DFT results

| crystal | symmetry | method | result |
|---|---|---|---|
| CoRhO4 | P2/m, No. 10 | r2SCAN | volume 9.4 Å³ per atom |
| Li2MnSnSe4 | Pmn21, No. 31 | r2SCAN+rVV10 | net moment 0.00 μB per atom |
| KNaMnO2 | Cccm, No. 66 | r2SCAN | density 3.25 g/cm³; energy above competing phases 26 meV/atom; cohesive energy 3.80 eV/atom |
| Sr2MgMn2Bi2O2 | I4/mmm, No. 139 | r2SCAN | energy of formation -1.54 eV per atom |
| URuPtGaSi | P4/nmm, No. 129 | r2SCAN | net moment 0.00 μB per atom |
| Ba2CrOsO6 | P63/mmc, No. 194 | r2SCAN+U | volume 13.2 Å³ per atom |
| LiBeCl3 | Cmc21, No. 36 | PBE | net moment 0.00 μB per atom |
| CuFe2TiS4 | P-42c, No. 112 | r2SCAN | energy of formation -0.78 eV per atom |
| NaScS2 | R-3m, No. 166 | HSE06, on the structure from r2SCAN+rVV10, of the electrons alone, at long wavelengths | refractive index in HSE06 2.270; birefringence in HSE06 0.334 |
| C4H8S2Br2 | C2, No. 5 | r2SCAN+D4 | density 2.15 g/cm³; energy above competing phases 72 meV/atom |
| ZrTiAs | Pnma, No. 62 | PBEsol | volume 17.2 Å³ per atom |
| AgAc2O4 | I4/mmm, No. 139 | r2SCAN | net moment 0.00 μB per atom |
| KNaFe4O7 | P63mc, No. 186 | r2SCAN | density 3.68 g/cm³; energy above competing phases 44 meV/atom; cohesive energy 4.83 eV/atom |
| LaScF6 | Fm-3m, No. 225 | HSE06 | calculated least direct gap 9.30 eV |
| CrVBr6 | Fdd2, No. 43 | r2SCAN+U | net moment 0.62 μB per atom |
| KCa2Ta3O10 | Amm2, No. 38 | r2SCAN | net moment 0.00 μB per atom |